Relaxed structures from a DFT study of Mo on Si's site at the 90° Shockley partial in Si (Fd-3m)

They can include metastable forms and reference structures, such as a clean host or a free molecule. Learned potentials proposed many of the starting structures, and made any amorphous part.

The defect in the dipole's cell (MoSi575, net moment 2 μB), relaxed in r2SCAN:
576
Lattice="18.8433 -18.9121 -0.0004 21.0148 18.9121 -0.0003 0 0 15.3992" pbc="T T T"
Si 16.456 -12.986 0.044
Si 23.083 -12.988 0.045
Si 18.672 -12.199 0.039
Si 25.256 -12.152 0.039
Si 11.933 -9.84 0.03
Si 18.641 -9.838 -0.001
Si 14.172 -9.042 -0.002
Si 9.705 -5.785 0.046
Si 31.788 -2.883 0.049
Si 30.73 5.809 0.039
Si 32.956 6.676 0.044
Si 26.256 9.054 0.002
Si 28.494 9.859 0.031
Si 15.165 12.167 0.025
Si 21.753 12.21 0.034
Si 17.34 12.995 0.032
Si 23.968 12.998 0.046
Si 21.005 -16.15 0.098
Si 16.553 -15.346 0.084
Si 7.474 -6.654 0.05
Si 9.695 -3.369 0.067
Si 5.064 -2.747 0.106
Si 35.355 2.762 0.092
Si 8.645 2.898 0.128
Si 30.74 3.4 0.052
Si 4.338 3.571 0.1
Si 17.245 15.347 0.074
Si 23.868 15.358 0.087
Si 19.418 16.161 0.089
Si 31.376 -0.571 0.21
Si 37.941 -0.394 0.176
Si 2.476 0.404 0.186
Si 35.682 0.404 0.215
Si 4.734 -0.391 0.257
Si 9.088 0.62 0.532
Si 11.359 0.629 1.424
Si 15.746 -0.394 1.692
Si 24.671 0.391 1.695
Si 13.149 -3.471 1.824
Si 19.9 -3.541 1.831
Si 26.493 -3.537 1.841
Si 15.451 -2.739 1.821
Si 22.135 -2.735 1.823
Si 22.407 -0.385 1.754
Si 18.009 0.395 1.757
Si 18.287 2.744 1.818
Si 24.978 2.739 1.831
Si 11.775 2.911 1.784
Si 20.524 3.548 1.832
Si 27.279 3.48 1.833
Si 13.99 3.597 1.803
Si 14.052 5.936 1.843
Si 15.292 -9.838 1.928
Si 21.954 -9.835 1.92
Si 28.518 -9.797 1.867
Si 17.525 -9.054 1.918
Si 24.151 -9.021 1.913
Si 30.726 -6.787 1.857
Si 17.559 -6.691 1.877
Si 24.183 -6.672 1.878
Si 32.901 -5.972 1.945
Si 13.085 -5.851 1.879
Si 19.792 -5.9 1.87
Si 26.393 -5.887 1.863
Si 28.682 -2.708 1.866
Si 20.632 5.908 1.869
Si 27.338 5.86 1.887
Si 16.258 6.702 1.865
Si 22.865 6.699 1.88
Si 9.684 6.799 1.861
Si 16.28 9.046 1.902
Si 22.898 9.062 1.917
Si 11.901 9.81 1.862
Si 25.13 9.846 1.93
Si 18.476 9.852 1.914
Si 17.692 -16.14 2.016
Si 19.89 -15.346 2.014
Si 13.085 -13.013 1.976
Si 19.787 -12.989 1.969
Si 15.315 -12.21 1.964
Si 21.986 -12.192 1.964
Si 10.813 -9.022 1.957
Si 10.827 -6.617 1.959
Si 6.317 -5.885 1.98
Si 32.84 -3.636 1.993
Si 6.243 -3.513 2.018
Si 34.98 -2.782 2.006
Si 8.464 -2.647 2.028
Mo 29.689 -0.424 2.027
Si 31.941 2.676 2.011
Si 5.436 2.769 2.036
Si 34.177 3.525 2.008
Si 7.565 3.661 2.041
Si 7.506 5.993 1.969
Si 29.595 6.63 1.953
Si 29.609 9.035 1.957
Si 18.439 12.207 1.953
Si 25.106 12.217 1.965
Si 20.637 13.001 1.964
Si 20.532 15.357 2.007
Si 22.728 16.151 2.019
Si 1.404 -0.401 2.103
Si 34.562 -0.447 2.122
Si 39.009 0.411 2.094
Si 5.802 0.422 2.206
Si 32.258 0.317 2.277
Si 8.083 -0.31 2.391
Si 12.376 -0.302 3.419
Si 27.784 0.331 3.442
Si 14.67 0.407 3.593
Si 29.64 -3.775 3.734
Si 25.396 -2.755 3.741
Si 12.025 -2.644 3.741
Si 19.083 -0.399 3.69
Si 25.584 -0.406 3.671
Si 21.339 0.408 3.695
Si 14.998 2.75 3.72
Si 17.221 3.538 3.746
Si 10.773 3.759 3.736
Si 18.635 -9.845 3.847
Si 25.223 -9.826 3.841
Si 20.849 -9.052 3.84
Si 27.42 -9.054 3.796
Si 14.166 -9.049 3.848
Si 14.197 -6.667 3.808
Si 20.878 -6.695 3.801
Si 27.423 -6.736 3.783
Si 29.642 -6.074 3.783
Si 16.452 -5.901 3.797
Si 23.09 -5.893 3.794
Si 16.552 -3.538 3.753
Si 23.182 -3.541 3.758
Si 18.814 -2.751 3.753
Si 28.348 2.649 3.772
Si 21.609 2.759 3.755
Si 23.871 3.546 3.757
Si 17.324 5.895 3.785
Si 23.971 5.909 3.801
Si 10.779 6.064 3.774
Si 12.998 6.742 3.772
Si 19.539 6.698 3.798
Si 26.225 6.678 3.815
Si 12.998 9.063 3.791
Si 19.57 9.056 3.834
Si 15.195 9.839 3.828
Si 21.785 9.85 3.847
Si 21.004 -16.152 3.947
Si 16.546 -15.353 3.932
Si 16.45 -12.992 3.893
Si 23.081 -12.992 3.894
Si 18.666 -12.204 3.887
Si 25.253 -12.159 3.888
Si 11.925 -9.85 3.88
Si 7.474 -6.654 3.9
Si 9.705 -5.785 3.896
Si 9.695 -3.369 3.917
Si 35.346 2.755 3.94
Si 30.693 3.371 3.907
Si 4.337 3.568 3.949
Si 30.704 5.792 3.891
Si 32.939 6.661 3.896
Si 26.254 9.058 3.852
Si 28.493 9.859 3.881
Si 15.16 12.176 3.866
Si 21.752 12.21 3.884
Si 17.336 13 3.882
Si 23.968 12.997 3.895
Si 17.236 15.353 3.933
Si 23.869 15.357 3.936
Si 19.412 16.161 3.935
Si 31.77 -2.917 3.953
Si 5.065 -2.748 3.955
Si 37.904 -0.397 4.003
Si 2.475 0.402 4.035
Si 35.622 0.391 4.043
Si 8.647 2.898 3.978
Si 4.734 -0.392 4.106
Si 31.273 -0.647 4.298
Si 9.091 0.62 4.382
Si 28.964 -0.628 5.205
Si 11.362 0.629 5.275
Si 15.746 -0.394 5.545
Si 28.637 -2.914 5.628
Si 22.366 -0.385 5.643
Si 18.009 0.395 5.611
Si 24.601 0.421 5.619
Si 11.776 2.911 5.635
Si 28.519 -9.799 5.719
Si 30.737 -6.794 5.718
Si 17.557 -6.692 5.728
Si 24.158 -6.698 5.723
Si 13.085 -5.852 5.729
Si 19.789 -5.902 5.722
Si 26.364 -5.931 5.701
Si 26.421 -3.595 5.665
Si 13.149 -3.471 5.675
Si 19.894 -3.543 5.686
Si 15.45 -2.74 5.672
Si 22.127 -2.737 5.683
Si 18.287 2.743 5.669
Si 24.955 2.76 5.692
Si 20.523 3.549 5.684
Si 27.253 3.5 5.704
Si 13.992 3.597 5.655
Si 14.053 5.936 5.694
Si 20.631 5.908 5.72
Si 27.329 5.875 5.744
Si 16.259 6.703 5.714
Si 22.864 6.699 5.731
Si 9.685 6.797 5.712
Si 16.279 9.049 5.749
Si 11.903 9.803 5.719
Si 13.085 -13.018 5.824
Si 19.782 -12.995 5.818
Si 15.313 -12.21 5.812
Si 21.98 -12.2 5.813
Si 15.291 -9.839 5.777
Si 21.943 -9.846 5.769
Si 17.523 -9.055 5.767
Si 10.812 -9.023 5.807
Si 24.139 -9.041 5.761
Si 10.827 -6.618 5.809
Si 32.915 -5.988 5.805
Si 6.317 -5.885 5.83
Si 7.506 5.992 5.819
Si 29.59 6.631 5.808
Si 29.608 9.036 5.807
Si 22.898 9.062 5.768
Si 25.129 9.847 5.782
Si 18.476 9.852 5.763
Si 18.438 12.207 5.802
Si 25.106 12.218 5.815
Si 20.636 13.002 5.813
Si 17.687 -16.144 5.862
Si 19.886 -15.351 5.862
Si 32.86 -3.657 5.869
Si 6.244 -3.513 5.867
Si 34.983 -2.761 5.867
Si 8.465 -2.647 5.878
Si 1.39 -0.402 5.943
Si 38.986 0.405 5.927
Si 31.938 2.666 5.855
Si 5.436 2.769 5.884
Si 34.167 3.521 5.853
Si 7.566 3.661 5.89
Si 20.529 15.359 5.854
Si 22.727 16.15 5.866
Si 34.571 -0.418 6.004
Si 5.805 0.422 6.053
Si 8.085 -0.31 6.24
Si 32.274 0.32 6.166
Si 12.378 -0.302 7.272
Si 28.048 0.32 7.283
Si 14.674 0.407 7.448
Si 25.752 -0.398 7.464
Si 27.421 -9.05 7.646
Si 27.422 -6.731 7.629
Si 29.639 -6.048 7.625
Si 16.452 -5.901 7.648
Si 23.098 -5.887 7.644
Si 29.642 -3.741 7.585
Si 16.551 -3.538 7.605
Si 23.202 -3.531 7.607
Si 18.811 -2.751 7.609
Si 25.426 -2.742 7.585
Si 12.027 -2.644 7.592
Si 19.07 -0.399 7.555
Si 21.316 0.412 7.574
Si 28.394 2.66 7.603
Si 14.999 2.752 7.573
Si 21.603 2.762 7.612
Si 17.223 3.537 7.599
Si 23.863 3.555 7.623
Si 10.772 3.758 7.586
Si 17.325 5.894 7.635
Si 10.778 6.063 7.625
Si 12.998 6.738 7.625
Si 13.001 9.058 7.646
Si 16.452 -12.989 7.742
Si 23.081 -12.992 7.744
Si 18.668 -12.202 7.737
Si 25.254 -12.158 7.737
Si 11.929 -9.846 7.73
Si 18.637 -9.841 7.697
Si 25.224 -9.825 7.69
Si 14.168 -9.046 7.698
Si 20.852 -9.049 7.689
Si 14.197 -6.665 7.659
Si 20.883 -6.69 7.651
Si 9.705 -5.785 7.746
Si 30.716 5.801 7.742
Si 23.967 5.916 7.658
Si 19.541 6.696 7.65
Si 26.221 6.683 7.674
Si 32.947 6.667 7.745
Si 19.571 9.055 7.684
Si 26.253 9.062 7.706
Si 15.199 9.831 7.681
Si 21.787 9.847 7.698
Si 28.493 9.861 7.732
Si 15.169 12.164 7.723
Si 21.753 12.208 7.733
Si 17.34 13 7.732
Si 23.968 12.995 7.746
Si 21.004 -16.152 7.794
Si 16.548 -15.349 7.779
Si 7.474 -6.653 7.75
Si 9.696 -3.368 7.767
Si 31.773 -2.89 7.8
Si 5.065 -2.748 7.803
Si 35.349 2.759 7.788
Si 8.645 2.898 7.828
Si 30.723 3.385 7.758
Si 4.337 3.568 7.798
Si 17.243 15.354 7.782
Si 23.87 15.356 7.784
Si 19.417 16.162 7.787
Si 4.733 -0.392 7.949
Si 37.924 -0.395 7.862
Si 2.474 0.402 7.872
Si 35.657 0.399 7.905
Si 31.313 -0.614 8.18
Si 9.088 0.62 8.232
Si 29.067 -0.617 9.145
Si 11.358 0.629 9.124
Si 15.748 -0.394 9.403
Si 24.7 0.403 9.43
Si 26.435 -3.584 9.518
Si 13.15 -3.471 9.526
Si 19.905 -3.539 9.535
Si 28.65 -2.898 9.495
Si 15.452 -2.74 9.525
Si 22.143 -2.734 9.53
Si 22.431 -0.386 9.474
Si 18.012 0.395 9.478
Si 18.288 2.745 9.524
Si 24.978 2.75 9.534
Si 11.774 2.911 9.486
Si 20.525 3.548 9.544
Si 27.276 3.481 9.544
Si 13.989 3.598 9.506
Si 14.05 5.938 9.548
Si 15.295 -9.835 9.627
Si 21.947 -9.842 9.619
Si 28.518 -9.796 9.569
Si 17.527 -9.052 9.617
Si 24.143 -9.036 9.611
Si 30.733 -6.782 9.562
Si 17.561 -6.689 9.578
Si 24.165 -6.692 9.573
Si 13.086 -5.851 9.58
Si 19.795 -5.898 9.572
Si 26.371 -5.922 9.551
Si 20.632 5.907 9.575
Si 27.34 5.861 9.589
Si 16.259 6.7 9.564
Si 22.866 6.698 9.591
Si 9.684 6.799 9.562
Si 16.282 9.042 9.6
Si 22.898 9.061 9.622
Si 11.901 9.813 9.566
Si 25.131 9.843 9.639
Si 18.477 9.851 9.613
Si 18.442 12.205 9.65
Si 17.693 -16.139 9.71
Si 19.89 -15.347 9.711
Si 13.092 -13.012 9.674
Si 19.786 -12.991 9.667
Si 15.319 -12.206 9.662
Si 21.983 -12.197 9.662
Si 10.814 -9.021 9.656
Si 10.827 -6.617 9.659
Si 32.916 -5.986 9.65
Si 6.316 -5.885 9.68
Si 32.86 -3.655 9.708
Si 6.242 -3.512 9.717
Si 34.987 -2.76 9.713
Si 8.463 -2.647 9.727
Si 31.959 2.661 9.711
Si 5.434 2.769 9.734
Si 34.179 3.528 9.703
Si 7.564 3.661 9.74
Si 7.505 5.993 9.669
Si 29.596 6.634 9.657
Si 29.609 9.038 9.657
Si 25.106 12.216 9.669
Si 20.64 13.001 9.662
Si 20.537 15.357 9.703
Si 22.733 16.152 9.715
Si 1.411 -0.4 9.79
Si 39.02 0.412 9.771
Si 34.615 -0.412 9.866
Si 5.797 0.422 9.902
Si 32.333 0.317 10.031
Si 8.08 -0.31 10.089
Si 12.37 -0.303 11.12
Si 28.085 0.312 11.186
Si 25.788 -0.395 11.333
Si 14.663 0.407 11.296
Si 25.438 -2.736 11.44
Si 12.023 -2.645 11.441
Si 19.112 -0.399 11.404
Si 21.384 0.401 11.423
Si 14.996 2.75 11.422
Si 17.219 3.54 11.449
Si 10.771 3.761 11.436
Si 18.642 -9.837 11.547
Si 25.226 -9.822 11.54
Si 14.172 -9.043 11.548
Si 20.856 -9.044 11.54
Si 27.422 -9.045 11.496
Si 14.201 -6.662 11.509
Si 20.89 -6.685 11.501
Si 27.425 -6.725 11.481
Si 29.643 -6.043 11.479
Si 16.457 -5.898 11.498
Si 23.104 -5.882 11.494
Si 29.653 -3.738 11.45
Si 16.56 -3.535 11.455
Si 23.214 -3.525 11.458
Si 18.825 -2.749 11.459
Si 28.407 2.656 11.459
Si 21.623 2.755 11.463
Si 23.888 3.534 11.477
Si 17.323 5.896 11.487
Si 23.979 5.9 11.509
Si 10.777 6.066 11.476
Si 12.994 6.749 11.476
Si 19.538 6.699 11.5
Si 26.236 6.657 11.53
Si 12.994 9.073 11.499
Si 19.571 9.057 11.535
Si 15.199 9.828 11.527
Si 21.785 9.851 11.549
Si 21.003 -16.15 11.646
Si 16.56 -15.341 11.629
Si 16.46 -12.982 11.592
Si 23.081 -12.99 11.594
Si 18.675 -12.197 11.587
Si 25.254 -12.156 11.588
Si 11.932 -9.842 11.579
Si 7.473 -6.654 11.6
Si 9.704 -5.786 11.596
Si 9.693 -3.369 11.617
Si 31.789 -2.894 11.644
Si 35.366 2.767 11.636
Si 30.733 3.394 11.6
Si 4.337 3.569 11.649
Si 30.722 5.806 11.59
Si 32.953 6.672 11.594
Si 26.259 9.044 11.559
Si 28.494 9.858 11.582
Si 15.171 12.159 11.566
Si 21.753 12.211 11.585
Si 17.343 12.996 11.579
Si 23.968 12.999 11.596
Si 17.251 15.347 11.623
Si 23.869 15.359 11.636
Si 19.425 16.16 11.632
Si 5.065 -2.747 11.655
Si 37.97 -0.392 11.703
Si 2.472 0.403 11.731
Si 35.731 0.413 11.737
Si 8.644 2.899 11.678
Si 4.731 -0.391 11.805
Si 31.337 -0.618 12.021
Si 9.085 0.621 12.082
Si 11.355 0.629 12.974
Si 29.114 -0.586 13.075
Si 15.745 -0.394 13.241
Si 22.486 -0.388 13.347
Si 18.009 0.395 13.306
Si 24.787 0.38 13.333
Si 11.773 2.911 13.334
Si 28.518 -9.79 13.421
Si 30.725 -6.757 13.429
Si 17.567 -6.684 13.428
Si 24.171 -6.687 13.424
Si 13.085 -5.851 13.428
Si 19.802 -5.894 13.423
Si 26.376 -5.912 13.402
Si 26.447 -3.573 13.375
Si 13.149 -3.471 13.374
Si 19.917 -3.535 13.388
Si 28.661 -2.873 13.354
Si 15.45 -2.739 13.371
Si 22.16 -2.732 13.387
Si 18.288 2.744 13.368
Si 25.001 2.732 13.397
Si 27.307 3.436 13.423
Si 20.526 3.549 13.384
Si 13.988 3.597 13.353
Si 14.051 5.936 13.393
Si 20.632 5.908 13.419
Si 16.257 6.703 13.415
Si 22.867 6.697 13.432
Si 9.684 6.805 13.413
Si 11.896 9.832 13.424
Si 13.102 -12.999 13.523
Si 19.786 -12.99 13.519
Si 15.327 -12.197 13.511
Si 21.984 -12.195 13.513
Si 15.3 -9.828 13.477
Si 21.95 -9.84 13.47
Si 10.814 -9.022 13.506
Si 17.532 -9.047 13.468
Si 24.145 -9.031 13.461
Si 10.827 -6.617 13.508
Si 32.922 -5.998 13.495
Si 6.317 -5.885 13.53
Si 32.874 -3.675 13.543
Si 31.978 2.693 13.549
Si 27.353 5.832 13.454
Si 7.506 5.996 13.52
Si 29.6 6.631 13.507
Si 16.279 9.047 13.452
Si 29.61 9.036 13.507
Si 22.899 9.061 13.468
Si 25.131 9.845 13.481
Si 18.476 9.851 13.463
Si 18.441 12.205 13.501
Si 25.106 12.217 13.515
Si 20.637 13.003 13.514
Si 17.693 -16.14 13.565
Si 19.89 -15.347 13.564
Si 6.242 -3.512 13.567
Si 34.998 -2.77 13.552
Si 8.463 -2.647 13.578
Si 39.011 0.411 13.641
Si 5.436 2.771 13.585
Si 34.195 3.545 13.55
Si 7.565 3.664 13.591
Si 20.533 15.359 13.556
Si 22.73 16.153 13.568
Si 1.405 -0.399 13.653
Si 34.701 -0.414 13.673
Si 5.799 0.423 13.755
Si 32.47 0.369 13.771
Si 8.081 -0.31 13.94
Si 12.374 -0.303 14.968
Si 14.669 0.407 15.142
Si 19.084 -0.399 15.235
Si 25.934 -0.413 15.241
Si 21.34 0.407 15.238
Si 27.423 -9.035 15.348
Si 27.426 -6.711 15.336
Si 29.631 -5.993 15.345
Si 16.454 -5.898 15.346
Si 23.11 -5.88 15.347
Si 29.623 -3.67 15.344
Si 16.554 -3.536 15.301
Si 23.228 -3.525 15.315
Si 18.816 -2.749 15.302
Si 25.458 -2.731 15.308
Si 12.025 -2.644 15.29
Si 28.362 0.184 15.322
Si 14.997 2.751 15.269
Si 21.614 2.758 15.304
Si 17.221 3.539 15.295
Si 23.878 3.542 15.312
Si 10.771 3.759 15.285
Si 17.324 5.896 15.335
Si 10.777 6.064 15.324
Si 12.996 6.741 15.321
Si 19.539 6.698 15.347
Si 12.998 9.062 15.34
Si 25.228 -9.816 15.391
Si 20.857 -9.044 15.39
Si 14.2 -6.662 15.358
Si 20.894 -6.685 15.353
Si 28.454 2.598 15.353
Si 23.974 5.906 15.352
Si 26.228 6.671 15.365
Si 19.571 9.057 15.384
Si 15.196 9.834 15.382
Si 21.786 9.849 15.396
